Task: estimate the r2SCAN+U result for CeLiO2 (space group No. 14).
Answer: formation energy per atom -3.12 eV/atom

Task: estimate the HSE06 result for HgCuSeBr (space group No. 51).
Answer: theoretical direct band gap 1.81 eV

Q: What does PBE give for FeAl3 (space group P42/mnm) (compare: mixture)?
A: The DFT-PBE atomic volume is 15.63 Å³/atom and the ΔEf (PBE) is -0.323 eV/atom.
Experimentally, FeAl3 (C2/m) has a formation enthalpy of -105 kJ/mol, or -0.273 eV/atom (298 K).

Q: What does r2SCAN give for Pb2Ni3As2 (space group No. 166)?
A: The crystal density is 9.83 g/cm³, the atomisation energy per atom is 3.68 eV/atom and the density of states at the Fermi level is 0.62 per eV per atom.

Q: What does r2SCAN give for Ti3Pt3Sn2Si (space group P3m1)?
A: The formation energy per atom is -0.95 eV/atom.

Task: estimate the r2SCAN+rVV10 result for W2Se7 (space group No. 156).
Answer: volume 23.1 Å³/atom

Task: estimate the r2SCAN+rVV10 result for FeCa2O3Br (space group No. 129).
Answer: formation energy per atom -2.56 eV/atom

Task: estimate the DD-r2SCANH with spin-orbit coupling result for Sn2Rb2O3 (space group No. 166).
Answer: theoretical Eg 2.23 eV

Q: What does PBE give for TiAlCsO4 (space group No. 216)?
A: The formation energy per atom is -2.81 eV/atom.

Q: What does the Bethe-Salpeter equation (on r2SCAN's bands) give for ScLiCs2I6 (space group No. 225)?
A: The lowest singlet exciton binding energy from the Bethe–Salpeter equation is 0.904 eV, the first bright exciton energy above S1 is 387 meV, the energy difference ΔE between the first non-dark singlet state and the lowest singlet state is 387 meV, the first bright exciton's total oscillator strength is 1.75 per nm³, the oscillator strength of the first bright exciton along its strongest polarization direction is 1.7 per nm³ and the singlet–triplet exchange splitting of the lowest exciton is 82.7 meV.

Q: What does r2SCAN+rVV10 give for LiC6Br (space group No. 174)?
A: The crystal density is 2.38 g/cm³, the atomisation energy per atom is 6.56 eV/atom and the density of states at the Fermi level is 0.004 per eV per atom.

Q: What does r2SCAN+rVV10 give for CuZnI3 (space group C2221)?
A: The formation energy per atom is -0.47 eV/atom.